DFT results

crystal, case, functional, remark, result
copper at the coincidence-lattice interface of iridium (111) with the nitrogen-terminated (0001) face of WC-type TaN, "one solute atom per 1.02 nm², matched at 16:13 surface cells, rotated by 13.9°, TaN strained by 2.7% and 2.7%", RPBE, "the same calculation in r2SCAN missed its lab check; an idealized interface, with no sites tried inside the TaN; the fracture surfaces are metastable", "Rice-Wang embrittlement energy per solute atom, signed negative for embrittlers and positive for cohesion enhancers, solute ending up on the Ir fracture surface -1.20 eV"
In at the (11-22)[1-100] symmetric tilt grain boundary of hcp Ru, one solute atom per 0.95 nm², RPBE, only its sign in r2SCAN was checked against measurements, "Rice-Wang ΔW_sep per solute, most favorable free-surface site on either side of the fracture (< 0 embrittling) -2.04 eV"
Mn at the coincidence interface of Rh(111) with bcc Ta(110), "one solute atom per 0.75 nm², matched at 6:5 surface cells, rotated by 19.5°, Ta strained by -0.4% and -2.4%", r²SCAN, "this method missed its lab check; an idealized interface, with no sites tried inside the Ta; the host has moments that may be an artifact; the conductor would break within itself first", "Rice-Wang embrittlement energy per solute atom, signed negative for embrittlers and positive for cohesion enhancers, solute ending up on the Rh fracture surface -0.20 eV; W_sep(segregated) − W_sep(clean), solute on the Rh free surface -0.04 J m-2"
As substituting for Si at the coincidence interface of Si-terminated NiSi2(111) with Ti-terminated TiN(111), "one solute atom per 0.88 nm², matched at 7:12 surface cells, rotated by 10.9°, TiN strained by -2.8% and -2.8%", r²SCAN, "this method missed its lab check; an idealized interface, with no sites tried inside the TiN; the conductor would break within itself first", "ΔW_sep per solute atom (Rice-Wang), solute on the NiSi2 fracture surface, negative for embrittlement -0.47 eV; ΔW_sep/A, solute on the NiSi2 fracture surface -0.09 J m-2"
"Sc-site P at the commensurate Al3Sc(111)/TiN(111) heterointerface, N-terminated on the TiN side", "one solute atom per 0.87 nm², matched at 1:4 surface cells, rotated by 0°, TiN strained by -3.4% and -3.4%", PBEsol, "the same calculation in r2SCAN missed its lab check; an idealized interface, with no sites tried inside the TiN; the conductor would break within itself first", "ΔW_sep per solute atom (Rice-Wang), solute on the Al3Sc fracture surface, negative for embrittlement -0.27 eV"
interstitial F at the coincidence interface of B20 CoSi(001) with Ru(0001), "one solute atom per 0.96 nm², matched at 5:15 surface cells, rotated by 11.6°, Ru strained by 2.5% and -1.4%", RPBE, "the same calculation in r2SCAN missed its lab check; an idealized interface, with no sites tried inside the Ru; the interface was relaxed in a higher electronic state; the host has moments that may be an artifact; the conductor would break within itself first", "Rice-Wang embrittlement energy per solute atom, signed negative for embrittlers and positive for cohesion enhancers, solute ending up on the Ru fracture surface -3.14 eV"
"interfacial Ar in the Mo(110)/Al2O3(0001) coincidence interface (alpha polymorph of Al2O3, Al-terminated)", "one solute atom per 0.77 nm², matched at 11:4 surface cells, rotated by 7.1°, Al2O3 strained by 2.4% and -3.9%", RPBE, "the same calculation in r2SCAN missed its lab check; an idealized interface, with no sites tried inside the Al2O3; the cell's two interfaces act on each other across the thin layer; a lower, rearranged form isn't counted", "Rice-Wang embrittlement energy per solute atom, signed negative for embrittlers and positive for cohesion enhancers, solute ending up on the Mo fracture surface -4.85 eV"
substitutional Cl_Co at the coincidence boundary between B20 CoSi (001) and Ti (0001), "one solute atom per 1.15 nm², matched at 6:15 surface cells, rotated by 0°, Ti strained by 3.4% and -0.5%", PBEsol, "the same calculation in r2SCAN missed its lab check; an idealized interface, with no sites tried inside the Ti; the partner has distorted; a lower, rearranged form isn't counted; the interface was relaxed in a higher electronic state; the conductor would break within itself first", "ΔW_sep per solute atom (Rice-Wang), solute on the CoSi fracture surface, negative for embrittlement -1.52 eV"
Sn at the coincidence interface of Ru(0001) with N-terminated TiN(111), "one solute atom per 1.01 nm², matched at 16:13 surface cells, rotated by 13.9°, TiN strained by 0.3% and 0.3%", RPBE, "the same calculation in r2SCAN missed its lab check; an idealized interface, with no sites tried inside the TiN", "Rice-Wang embrittlement energy per solute atom, signed negative for embrittlers and positive for cohesion enhancers, solute ending up on the Ru fracture surface -1.95 eV"
Hf at the coincidence interface of Mo(110) with Ti-terminated TiN(111), "one solute atom per 0.98 nm², matched at 14:13 surface cells, rotated by 0.8°, TiN strained by 0.2% and -2.7%", PBEsol, "the same calculation in r2SCAN missed its lab check; an idealized interface, with no sites tried inside the TiN", "ΔW_sep per solute atom (Rice-Wang), solute on the TiN fracture surface, negative for embrittlement 1.58 eV"
Cu replacing Co at the Σ3 (112)[1-10] symmetrical tilt grain boundary in C1 CoSi2, one solute atom per 1.04 nm², PBEsol, not checked against measurements; the fracture surfaces are metastable, "Rice-Wang ΔW_sep per solute, most favorable free-surface site on either side of the fracture (< 0 embrittling) -1.23 eV"
Ti substituting for Cu at the coincidence interface of Al-terminated θ-CuAl2(001) with Ti(0001), "one solute atom per 1.08 nm², matched at 3:15 surface cells, rotated by 15°, Ti strained by 0.1% and -3.6%", RPBE, "the same calculation in r2SCAN missed its lab check; an idealized interface, with no sites tried inside the Ti; the partner has distorted; the interface was relaxed in a higher electronic state; may depend strongly on the coverage; the conductor would break within itself first; the fracture surfaces are metastable", "Rice-Wang embrittlement energy per solute atom, signed negative for embrittlers and positive for cohesion enhancers, solute ending up on the Ti fracture surface 1.44 eV"
Zr at the coincidence interface of Ir(111) with Si-terminated 3C-SiC(111), "one solute atom per 0.77 nm², matched at 4:3 surface cells, rotated by 30°, SiC strained by 1.9% and 1.9%", r²SCAN, "this method missed its lab check; an idealized interface, with no sites tried inside the SiC; the conductor would break within itself first; includes a transfer of charge that parted faces wouldn't have", "ΔW_sep per solute atom (Rice-Wang), solute on the SiC fracture surface, negative for embrittlement 3.01 eV; ΔW_sep/A, solute on the SiC fracture surface 0.63 J m-2"
interfacial Cu at coincident Rh(111)/TiN(001), "one solute atom per 1.00 nm², matched at 16:11 surface cells, rotated by 4.3°, TiN strained by 2.4% and -0.8%", r²SCAN, "this method missed its lab check; an idealized interface, with no sites tried inside the TiN; the host has moments that may be an artifact; may not be fully relaxed", "Rice-Wang embrittlement energy per solute atom, signed negative for embrittlers and positive for cohesion enhancers, solute ending up on the Rh fracture surface -0.12 eV; W_sep(segregated) − W_sep(clean), solute on the Rh free surface -0.02 J m-2"
B substituting for Si at the coincidence interface of Si-terminated CoSi2(111) with Ti(0001), "one solute atom per 0.86 nm², matched at 7:12 surface cells, rotated by 10.9°, Ti strained by -2.2% and -2.2%", r²SCAN, "this method missed its lab check; an idealized interface, with no sites tried inside the Ti; the partner has distorted; the fracture surfaces are metastable; may depend strongly on the coverage; the host has moments that may be an artifact; the interface was relaxed in a higher electronic state; the conductor would break within itself first", "Rice-Wang embrittlement energy per solute atom, signed negative for embrittlers and positive for cohesion enhancers, solute ending up on the Ti fracture surface 1.04 eV; W_sep(segregated) − W_sep(clean), solute on the Ti free surface 0.19 J m-2"
W substituting for Al at the coincidence interface of NiAl(110) with O-terminated α-quartz SiO2(0001), "one solute atom per 1.74 nm², matched at 15:8 surface cells, rotated by 30°, SiO2 strained by 2.9% and 0.8%", PBEsol, "the same calculation in r2SCAN missed its lab check; an idealized interface, with no sites tried inside the SiO2; the partner has distorted; the conductor would break within itself first; the fracture surfaces are metastable; the bare oxygen-rich face may have a lower form", "ΔW_sep per solute atom (Rice-Wang), solute on the NiAl fracture surface, negative for embrittlement 0.05 eV"
θ-CuAl2 with Si substituted on Al sites at the (112)[1-10] symmetric tilt grain boundary, one solute atom per 0.83 nm², PBEsol, not checked against measurements; the fracture surfaces are metastable, "solute-induced change in the work of separation per solute atom in the Rice-Wang model, solute staying where cleavage leaves it (negative = embrittling) -0.16 eV"
Mg at the Σ5 (310)/[001] symmetric tilt GB in body-centred cubic W, one solute atom per 0.79 nm², RPBE, only its sign in r2SCAN was checked against measurements, "Rice-Wang ΔW_sep per solute, most favorable free-surface site on either side of the fracture (< 0 embrittling) -2.39 eV"
interstitial H at the NiAl(110)/N-terminated wurtzite AlN(000-1) coincidence interface, "one solute atom per 0.93 nm², matched at 8:11 surface cells, rotated by 12.4°, AlN strained by 3.7% and -2.7%", PBEsol, "the same calculation in r2SCAN missed its lab check; an idealized interface, with no sites tried inside the AlN; the conductor would break within itself first; includes a transfer of charge that parted faces wouldn't have", "ΔW_sep per solute atom (Rice-Wang), solute on the AlN fracture surface, negative for embrittlement -2.41 eV"
W substituting for Ru at the coincidence interface of RuAl(110) with Si-terminated 3C-SiC(111), "one solute atom per 1.64 nm², matched at 13:20 surface cells, rotated by 16.1°, SiC strained by 0.8% and -1.3%", r²SCAN, "this method missed its lab check; an idealized interface, with no sites tried inside the SiC; the host has moments that may be an artifact; includes a transfer of charge that parted faces wouldn't have", "ΔW_sep per solute atom (Rice-Wang), solute on the SiC fracture surface, negative for embrittlement 2.05 eV; ΔW_sep/A, solute on the SiC fracture surface 0.20 J m-2"
Sn solute at the CSL-matched Mo(110)‖Ru(0001) interface, "one solute atom per 1.05 nm², matched at 15:16 surface cells, rotated by 24.7°, Ru strained by 3% and 0.9%", PBEsol, "the same calculation in r2SCAN missed its lab check; an idealized interface, with no sites tried inside the Ru", "Rice-Wang embrittlement energy per solute atom, signed negative for embrittlers and positive for cohesion enhancers, solute ending up on the Mo fracture surface -1.90 eV"
Au at the Σ13 symmetric tilt grain boundary of fcc Cu with boundary plane (320) and tilt axis [001], one solute atom per 0.69 nm², RPBE, only its sign in r2SCAN was checked against measurements, "solute-induced change in the work of separation per solute atom in the Rice-Wang model, solute staying where cleavage leaves it (negative = embrittling) 0.00 eV"
"Al-site Mn at the commensurate Al3Sc(111)/TaN(0001) heterointerface, with TaN in the WC structure type and N-terminated", "one solute atom per 0.87 nm², matched at 1:4 surface cells, rotated by 0°, TaN strained by -1.6% and -1.6%", r²SCAN, "this method missed its lab check; an idealized interface, with no sites tried inside the TaN; the conductor would break within itself first; the fracture surfaces are metastable", "ΔW_sep per solute atom (Rice-Wang), solute on the Al3Sc fracture surface, negative for embrittlement 0.40 eV; ΔW_sep/A, solute on the Al3Sc fracture surface 0.07 J m-2"
"Mg-for-Co substitution at the coincidence-site-lattice interface of CoSi2(111) (Si-terminated) and TaN(0001) (WC-type, Ta-terminated)", "one solute atom per 0.86 nm², matched at 7:12 surface cells, rotated by 10.9°, TaN strained by -2.2% and -2.2%", PBEsol, "the same calculation in r2SCAN missed its lab check; an idealized interface, with no sites tried inside the TaN; the conductor would break within itself first", "ΔW_sep per solute atom (Rice-Wang), solute on the TaN fracture surface, negative for embrittlement -1.01 eV"